DFT results

HSE06 run on BaMgAg2V2O8 in P-3 finished: theoretical band gap = 4.37 eV
MACE-MPA-0+D3(BJ) (machine-learned potential) run on Ba2GaBiO6 in Fm-3m finished: volume = 14.3 Å³/atom
PBEsol run on SrPdCu2 in R-3m, on the lattice of SrAgCu2 finished: resistivity times mean free path, ρλ (along c) = 26.80 10⁻¹⁶ Ω m²
DD-PBE0 run on IBr in P2_1/c, on the lattice of ICl finished: theoretical band gap = 1.80 eV